PtScY (space group No. 189), (10-10) surface plane, film 12.2 angstroms in thickness; r²SCAN+SOC (remark: doubtful: it includes the strain energy of another functional's geometry); surface energy: 1.33 J/m2
BaGa2Ge2 (space group No. 139), (1 0 0) surface plane, film 13.4 angstroms in thickness; PBEsol; work function: 3.79 eV
Ba2GaSn6 (space group No. 225), (1 1 0) surface plane, film 14.4 angstroms in thickness; HSE06; calculated band gap: 0.00 eV
SeTe7V3W (space group No. 8), neutral vacancy on the Te sublattice (v_Te) (site 5 of 7), calculated in a cell of 36 atoms; LDA; density of states within about 0.4 eV of the Fermi level: 0.594 states/eV per atom; spin polarisation near the Fermi level: 2.18 %; net spin moment of the cell: 7.06 μB; largest spin moment on one atom: 0.967 μB
Ag2Hf3 (space group No. 139); HSE06; volume: 20.3 Å³/atom
CrN4Ta4W3 (space group No. 107); r2SCAN; density of states within about 0.4 eV of the Fermi level: 0.285 states/eV per atom; shear modulus (Hill average): 191.3 GPa; Young's modulus (Hill average): 481.7 GPa; energy of mixing from TaCrN and TaWN in the P4/nmm structure: 9.104 meV/atom; Poisson's ratio (Hill average): 0.259; longitudinal speed of sound in a polycrystal: 6.093 km/s
AuCuGaSc (space group No. 216), Ag atom occupying a Cu lattice site (Ag_Cu), substituted fraction x = 1/8; PBEsol; density of states within about 0.4 eV of the Fermi level: 0.361 states/eV per atom
LaY4Se5 (space group R-3m); TM (remark: doubtful: it includes the strain energy of another functional's geometry); energy of formation: -1.92 eV/atom
Au3Mg5 (space group No. 140), (1 0 0) surface plane, film 10.6 angstroms in thickness; PBEsol; density of states within about 0.2 eV of the Fermi level: 0.378 states/eV per atom
alpha-C2Y, F atom occupying a C lattice site (F_C), substituted fraction x = 1/16; HSEsol; density of states within about 0.4 eV of the Fermi level: 0.188 states/eV per atom
Ir3Ni4PtSi8 (space group No. 6); r2SCAN; lattice constant a: 5.354 Å; lattice constant b: 3.387 Å; lattice constant c: 11.68 Å
ordered Hg0.25Zn0.75S0.75Se0.25 (space group No. 156), Al atom occupying a Zn lattice site (Al_Zn) (site 6 of 6), substituted fraction x = 1/18; HSE06 (remark: doubtful); calculated widest gap near the Fermi level: 1.050 eV